When a Zn atom (bonded to 4 O; 2.85 Å from the defect) at an O vacancy (charge 0; the missing O was bonded to 2 In and 1 Zn; nearest metals Zn at 1.7 Å, In at 1.9 Å, In at 2.4 Å, Zn at 2.9 Å and Zn at 3.1 Å) in amorphous InGaZnO4 (cooled at 270 K/ps) is calculated with r2SCAN meta-GGA (remark: not checked against measurements; a learned potential made the glass; with the core hole its sign may differ), the Zn 1s XPS binding energy shift (initial-state approximation) referenced to the mean of all Zn sites in the defect-free film is 0.28 eV and the Zn 1s binding energy shift in the initial-state approximation, relative to the same atom without the defect is 0.19 eV.